At the PBE0-D3(BJ) level, the gas-phase reaction Hf(SiH3)(OMe)3 → Hf(OMe)3 + SiH3 (remark: not checked against measurements) shows a bond dissociation enthalpy at 298 K of 272.1 kJ/mol and a reaction entropy at 298 K and 1 bar of 182 J/(mol K). At the PBE0-D3(BJ) level, the gas-phase reaction Sr(OEt)2 → Sr(OEt) + OEt (remark: not checked against measurements) shows a bond dissociation enthalpy at 298 K of 353.9 kJ/mol and a reaction entropy at 298 K and 1 bar of 152 J/(mol K). At the ωB97M(2)//PBE0-D3(BJ) level, the gas-phase reaction Al(CF3)3 → Al(CF3)2 + CF3 (remark: not checked against measurements) shows a bond dissociation enthalpy at 298 K of 314.4 kJ/mol. According to r²SCAN-D4//PBE0-D3(BJ), the gas-phase reaction Si(CH2SiMe3)(OMe)3 → Si(OMe)3 + CH2SiMe3 has a bond dissociation enthalpy at 298 K of 378.8 kJ/mol. According to PBE0-D3(BJ), the gas-phase reaction Zr(hmds)(OMe)3 → Zr(OMe)3 + hmds (hmds: bis(trimethylsilyl)amido) (remark: not checked against measurements) has a bond dissociation enthalpy at 298 K of 434.6 kJ/mol and a reaction entropy at 298 K and 1 bar of 224 J/(mol K). According to CCSD(T)//PBE0-D3(BJ), the gas-phase reaction ZnMe(NHtBu) → ZnMe + NHtBu (remark: not checked against measurements) has a bond dissociation enthalpy at 298 K of 347.6 kJ/mol. According to r²SCAN-D4//PBE0-D3(BJ), the gas-phase reaction WF6(OH2) → WF6 + H2O (remark: this method missed its lab check; a ligand is only loosely held) has a bond dissociation enthalpy at 298 K of 3.7 kJ/mol. According to ωB97M-V//PBE0-D3(BJ), the gas-phase reaction SnH3(NEt2) → SnH2(NEt2) + H has a bond dissociation enthalpy at 298 K of 299.1 kJ/mol, a Gibbs energy of reaction at 298 K and 1 bar of 265 kJ/mol, a Gibbs energy of reaction at 500 K and 1 bar of 241 kJ/mol and a Gibbs energy of reaction at 700 K and 1 bar of 216 kJ/mol. At the ωB97M(2)//PBE0-D3(BJ) level, the gas-phase reaction Cr(C2H4)(CO)5 → Cr(CO)5 + C2H4 (remark: this method missed its lab check) shows a bond dissociation enthalpy at 298 K of 138.0 kJ/mol. According to PBE0-D3(BJ), the gas-phase reaction ZrCpH3 → ZrCpH2 + H (remark: not checked against measurements) has a bond dissociation enthalpy at 298 K of 293.9 kJ/mol and a reaction entropy at 298 K and 1 bar of 110 J/(mol K). At the r²SCAN-D4//PBE0-D3(BJ) level, the gas-phase reaction Si5H12 → Si(SiH3)3 + SiH3 shows a bond dissociation enthalpy at 298 K of 283.1 kJ/mol. At the ωB97M(2)//PBE0-D3(BJ) level, the gas-phase reaction GeMe3(acac) → GeMe2(acac) + Me (acac: acetylacetonato) shows a bond dissociation enthalpy at 298 K of 248.4 kJ/mol. According to ωB97M(2)//PBE0-D3(BJ), the gas-phase reaction AgCl(C2Me2) → AgCl + butyne (C2Me2: 2-butyne, butyne: 2-butyne) (remark: not checked against measurements) has a bond dissociation enthalpy at 298 K of 119.9 kJ/mol. At the PBE0-D3(BJ) level, the gas-phase reaction W(NtBu)2Et2 → W(NtBu)2Et + Et shows a bond dissociation enthalpy at 298 K of 307.8 kJ/mol and a reaction entropy at 298 K and 1 bar of 201 J/(mol K). According to ωB97M(2)//PBE0-D3(BJ), the gas-phase reaction GaCl3(PMe3) → GaCl3 + PMe3 (remark: this method missed its lab check) has a bond dissociation enthalpy at 298 K of 147.0 kJ/mol. According to ωB97M(2)//PBE0-D3(BJ), the gas-phase reaction BiH2(OEt) → BiH2 + OEt (remark: not checked against measurements) has a bond dissociation enthalpy at 298 K of 236.4 kJ/mol. At the ωB97M-V//PBE0-D3(BJ) level, the gas-phase reaction Ti(OH)4 → Ti(OH)3 + OH (remark: not checked against measurements) shows a bond dissociation enthalpy at 298 K of 424.6 kJ/mol, a Gibbs energy of reaction at 298 K and 1 bar of 377 kJ/mol, a Gibbs energy of reaction at 500 K and 1 bar of 346 kJ/mol and a Gibbs energy of reaction at 700 K and 1 bar of 315 kJ/mol. According to ωB97M(2)//PBE0-D3(BJ), the gas-phase reaction MoO2F2 → MoOF2 + O (remark: not checked against measurements) has a bond dissociation enthalpy at 298 K of 633.6 kJ/mol. At the CCSD(T)//PBE0-D3(BJ) level, the gas-phase reaction ScCl → Sc + Cl (remark: not checked against measurements; a ground state's spin is unsure; the program warned about an electronic state) shows a bond dissociation enthalpy at 298 K of 438.1 kJ/mol. According to PBE0-D3(BJ), the gas-phase reaction WCl5Br → WCl5 + Br (remark: spin-orbit coupling is treated only roughly) has a bond dissociation enthalpy at 298 K of 148.1 kJ/mol and a reaction entropy at 298 K and 1 bar of 143 J/(mol K). At the ωB97M(2)//PBE0-D3(BJ) level, the gas-phase reaction CuCp(NMe3) → CuCp + NMe3 (remark: this method missed its lab check) shows a bond dissociation enthalpy at 298 K of 173.2 kJ/mol. According to PBE0-D3(BJ), the gas-phase reaction TaFCl4 → TaCl4 + F has a bond dissociation enthalpy at 298 K of 504.3 kJ/mol and a reaction entropy at 298 K and 1 bar of 145 J/(mol K). At the r²SCAN-D4//PBE0-D3(BJ) level, the gas-phase reaction WCl5(NMe3) → WCl5 + NMe3 (remark: this method missed its lab check; spin-orbit coupling is treated only roughly) shows a bond dissociation enthalpy at 298 K of 90.5 kJ/mol. At the PBE0-D3(BJ) level, the gas-phase reaction Zr(OMe)3(OtBu) → Zr(OMe)3 + OtBu (remark: not checked against measurements) shows a bond dissociation enthalpy at 298 K of 460.2 kJ/mol and a reaction entropy at 298 K and 1 bar of 187 J/(mol K). At the ωB97M(2)//PBE0-D3(BJ) level, the gas-phase reaction Ag(NEtMe) → Ag + NEtMe (remark: not checked against measurements) shows a bond dissociation enthalpy at 298 K of 125.8 kJ/mol. According to CCSD(T)//PBE0-D3(BJ), the gas-phase reaction SiEt(NMe2)3 → SiEt(NMe2)2 + NMe2 (remark: not checked against measurements) has a bond dissociation enthalpy at 298 K of 409.1 kJ/mol. According to CCSD(T)//PBE0-D3(BJ), the gas-phase reaction Zr(SiH3)(OMe)3 → Zr(OMe)3 + SiH3 (remark: not checked against measurements) has a bond dissociation enthalpy at 298 K of 258.2 kJ/mol. At the r²SCAN-D4//PBE0-D3(BJ) level, the gas-phase reaction B(NMe2)2(OH) → B(NMe2)2 + OH (remark: not checked against measurements) shows a bond dissociation enthalpy at 298 K of 561.4 kJ/mol. According to r²SCAN-D4//PBE0-D3(BJ), the gas-phase reaction PMe → P + Me has a bond dissociation enthalpy at 298 K of 265.8 kJ/mol. According to ωB97M(2)//PBE0-D3(BJ), the gas-phase reaction BH3(CO) → BH3 + CO (remark: this method missed its lab check) has a bond dissociation enthalpy at 298 K of 104.4 kJ/mol. At the ωB97M-V//PBE0-D3(BJ) level, the gas-phase reaction SnCl3(OSiH3) → SnCl3 + OSiH3 (remark: not checked against measurements) shows a bond dissociation enthalpy at 298 K of 368.3 kJ/mol, a Gibbs energy of reaction at 298 K and 1 bar of 320 kJ/mol, a Gibbs energy of reaction at 500 K and 1 bar of 285 kJ/mol and a Gibbs energy of reaction at 700 K and 1 bar of 250 kJ/mol. At the ωB97M-V//PBE0-D3(BJ) level, the gas-phase reaction PH2(OMe) → PH2 + OMe (remark: not checked against measurements) shows a bond dissociation enthalpy at 298 K of 331.6 kJ/mol, a Gibbs energy of reaction at 298 K and 1 bar of 283 kJ/mol, a Gibbs energy of reaction at 500 K and 1 bar of 250 kJ/mol and a Gibbs energy of reaction at 700 K and 1 bar of 217 kJ/mol.